The neutral gold vacancy in orthorhombic Zn4AuIr2 in Cmmm (28-atom cell, μi = μi(pure element)) was studied in r2SCAN+D3(BJ)-ATM+SOC, where its defect formation energy equals 0.5 eV. the trigonal Cu3NiCo2 (11-20) surface in P3m1 (t_film = 6.2 Å) was studied in HSE (remark: doubtful: it includes the strain energy of another functional's geometry), where its E_surf equals 1.5 J/m2. A slab model of the (100) surface of GaPd2Mn (~8 Å thick ({110} of the parent tetragonal lattice), outermost Ga replaced by Cd) was studied in HSE, where its largest atomic spin magnetic moment equals 4.507 μB. the tetragonal Sn2La4O (100) surface in I4/mmm (t_film = 9.6 Å) was studied in GGA-PBEsol, where its average DOS within approximately ±0.2 eV of the Fermi level equals 1.229 states/eV per atom. the tetragonal SnTi3 (100) surface in I4/mmm (t_film = 8.0 Å) was studied in r²SCAN, where its average nearest-neighbor distance equals 2.797 Å, its film thickness measured between the outermost atomic centers equals 6.403 Å and its shortest interatomic contact equals 2.756 Å. The (100) surface of CdZn2Te3 in Cmc21 (19.7 Å film) was studied in r²SCAN, where its calculated lowest direct band-gap energy E_dir equals 1.936 eV. the tetragonal Al2Ni2Y (100) surface in I4/mmm (t_film = 8.1 Å) was studied in r²SCAN, where its average DOS within approximately ±0.2 eV of the Fermi level equals 0.674 states/eV per atom. Within rev-vdW-DF2, the neutral tellurium vacancy in trigonal Zr3SSe4Te in P3m1 (36-atom cell, μi = μi(pure element)) (remark: doubtful: it includes the strain energy of another functional's geometry) is found to have a defect formation energy of 3.0 eV. An arsenic-for-selenium substitution (site 1 of 3) in trigonal Sn2NbS3Se3 in P3m1 (site fraction 1/12) was studied in optB88-vdW, where its average DOS within approximately ±0.4 eV of the Fermi level equals 0.246 states/eV per atom. Within HISS, Ga substituting for Si (site 1 of 3) in Ti3Mo2Si3C8 in P3m1 (11.1% Ga) is found to have an average DOS within approximately ±0.4 eV of the Fermi level of 0.232 states/eV per atom. the monoclinic Pt6Rh2Ru (010) surface in C2/m (t_film = 3.9 Å) was studied in HSE, where its calculated band gap equals 0.0 eV. Within r2SCAN+D4, the trigonal Bi2BaO6 (11-20) surface in P-31m (t_film = 8.4 Å) is found to have an E_surf of 1.1 J/m2. A niobium-for-antimony substitution (site 1 of 2) in monoclinic Y8Sb3Te4 in C2/m (site fraction 1/6) was studied in HSE (remark: doubtful: the average over energy may be far from the value at the Fermi level itself, and can even change the other way), where its average DOS within approximately ±0.4 eV of the Fermi level equals 0.406 states/eV per atom. The (101) surface of Ti3Fe2Ga in P4/mmm (8.3 Å film) was studied in GGA-PBEsol, where its work function Φ equals 3.9 eV. Within optB88-vdW, a two-dimensional crystal of monoclinic VTi2Se6 in C2/m (1-layer) is found to have a work function Φ of 5.7 eV. Within GGA-PBEsol, A15 niobium-tin is found to have an average DOS within approximately ±0.4 eV of the Fermi level of 1.156 states/eV per atom. Within GGA-PBEsol, a slab model of the (110) surface of Rh8Ti (parent-cubic {100} orientation, thickness of about 11 Å, with replacement of the outermost rhodium by platinum) is found to have an average nearest-neighbor distance of 2.640 Å, a vertical distance between the top and bottom atoms of 9.463 Å and a substituent–host NN distance in the slab of 2.654 Å. Within r2SCAN+rVV10, La3MnAlS7 in P63 (remark: not the ground state; doubtful: it includes the strain energy of another functional's geometry) is found to have a formation energy from the elements of -2.2 eV per atom. the tetragonal NiIr2O6 (101) surface in P42/mnm (t_film = 8.0 Å) was studied in optB88-vdW, where its total magnetic moment per atom equals 0.1 Bohr magnetons per atom. Within optB88-vdW, rhombohedral SnPbSe2 in R-3m is found to have a calculated band gap of 0.0 eV. the beta-cobalt pyrophosphate (110) surface (t_film = 5.0 Å) was studied in HSE, where its ionization potential equals 7.8 eV. The neutral aluminum vacancy (site 1 of 6) in trigonal Al6Cu3Ni in P3m1 (30-atom cell, μi = μi(pure element)) was studied in PET-OMat-S (machine-learned potential), where its defect formation energy equals 1.5 eV. In the lab, ZrSe2 (1T, P-3m1) shows a band gap of 1.1 eV. Within LDA, hexagonal ZrSe2 (zirconium diselenide) in P63mc (remark: doubtful: the gap is so narrow that the bands may be crossed or inverted) is found to have a calculated band gap of 0.1 eV. Within HISS, Cu3Sn in P63/mmc is found to have an average DOS within approximately ±0.4 eV of the Fermi level of 0.199 states/eV per atom.